Calculated properties

- orthorhombic Ho3Co3Ga (space group Cmcm): GGA-PBE atomic volume 18.5 Å³ per atom